| Crystal | Case | Theory | Remark | Result |
|---|---|---|---|---|
| clean (100) surface of TiN | reaction Mo(cht)(CO)3 → Mo(cht)(CO)2* + CO* (and then CO leaves to the gas; Mo(cht)(CO)3 = tricarbonyl(cycloheptatriene)molybdenum) at a full inhibitor layer of pyridine (bound by pyridine → C5H4N* + ½ H2; 4.5 per nm²), less one molecule per cell,, 1.78 nm² cell | optB88-vdW//r²SCAN+rVV10 | not checked against measurements; a spectator ligand has slipped on or left its metal; an unconfirmed saddle | TS energy relative to separated reactants 1.09 eV; transition-state energy difference between the inhibited and uninhibited surfaces (inhibited − uninhibited, each at its best site) 1.94 eV |
| pristine Mo(110) | reaction C7H15F3NSi* → CH2* + C6H13F3NSi* at a full inhibitor layer of (dimethylamino)dimethyl(3,3,3-trifluoropropyl)silane (bound by SiMe2(C2H4CF3)(NMe2) → SiC7H15NF3* + ½ H2; 2.0 per nm²), 1.54 nm² cell | rev-vdW-DF2//r²SCAN+rVV10 | r2SCAN+rVV10 missed its lab check on layers' densities and losses; the products may lie far above their lowest places; the reference surface relaxed to a lower form | ΔE<sub>rxn</sub> to the adsorbed products -0.25 eV |